Computed values

At the r2SCAN+rVV10 level, Na3CuSnSe4 [P21/c, no. 14] shows a bulk modulus B0 of 29 GPa. At the r2SCAN meta-GGA level, RhIrPdPt [R3m, no. 160] shows a Rh 4d contribution to N(EF) in states per eV per Rh atom of 1.52, an Ir 5d contribution to N(EF) in states per eV per Ir atom of 1.19, a Pd 4d contribution to N(EF) in states per eV per Pd atom of 1.05 and a Pt 5d contribution to N(EF) in states per eV per Pt atom of 1.13. At the r2SCAN meta-GGA level, TiTaB [Cmcm, no. 63] shows a Ti 3d contribution to N(EF) in states per eV per Ti atom of 0.80, a Ta 5d contribution to N(EF) in states per eV per Ta atom of 0.52 and a B 2p contribution to N(EF) in states per eV per B atom of 0.070. According to r2SCAN meta-GGA, Pd2BiAs [P21/c, no. 14] has a N(EF) including spin-orbit coupling of 0.44 per eV per atom. According to r2SCAN meta-GGA, BaPd2Ga5 [Immm] has an interband imaginary permittivity ε″ at 3 eV of 9.0 and an interband imaginary permittivity ε″ at 5 eV of 6.5. At the r2SCAN meta-GGA level, Ti2PtCu2AuZn2 [P-4m2] shows an optical absorption per unit volume of a small spherical particle in water between 400 and 700 nm of 16 μm²/μm³ and an optical absorption per unit volume of a small spherical particle in water between 700 and 1350 nm of 5.3 μm²/μm³. According to r2SCAN meta-GGA, NaSb2F7·H2O [P21/c, no. 14] has a calculated smallest direct band-gap energy Eg,dir of 5.06 eV and a calculated band gap with SOC of 5.02 eV. At the r2SCAN+rVV10 level, C40H32N2O2 [C2, no. 5] shows a hull distance of 154 meV atom⁻¹, a cohesive energy of the solid of 5.31 eV atom⁻¹ and a ρ of 1.34 g cm⁻³. At the r2SCAN meta-GGA level, K2Na2LiReO6 [C2/m] shows a mean net atomic charge of K from Bader analysis of 0.82 e, a mean net atomic charge of Na from Bader analysis of 0.88 e, a mean net atomic charge of Li from Bader analysis of 0.91 e, a mean net atomic charge of Re from Bader analysis of 3.11 e and a mean net atomic charge of O from Bader analysis of -1.24 e. At the r2SCAN+rVV10 level, AgInHfTe3 [Cmcm, no. 63] shows a CBM effective mass of 0.37 m_e. At the r2SCAN meta-GGA level, AgZr(BO3)2 [C2/c, no. 15] shows a 2p-projected electron count per O site in the occupied bands of 4.9 and an occupied O 2p band center relative to the valence band maximum of -3.49 eV. According to r2SCAN+U+rVV10, Cs2MgMnBr6 [R-3m, no. 166] has a hull distance of 13 meV atom⁻¹ and a ρ of 4.35 g cm⁻³. At the r2SCAN meta-GGA level, Er5Tl3 [I4/mcm, no. 140] shows an intraband plasma frequency of 1.30 eV, a vF,rms of 2.20 ×10⁵ m/s, a ρ·λ of 72.3 ×10⁻¹⁶ Ω m², a minimum plasma frequency of 1.20 eV, a largest principal value of ωp of 1.48 eV and a ρ0λ along the best axis of 56.7 ×10⁻¹⁶ Ω m². According to r2SCAN+rVV10, PuSe2Br2 [P-1] has a VB effective density of states at 300 K of 1.3e+21 cm⁻³ and a spacing between the uppermost valence band and the next one of like spin of 0.12 eV. At the HSE06 hybrid DFT level, Sr2LaTa3O11 [Immm] shows a calculated Eg of 4.58 eV. According to r2SCAN+rVV10, YCuTe2 [Pnma, no. 62] has an occupied Te 5p band center relative to the valence band maximum of -2.93 eV.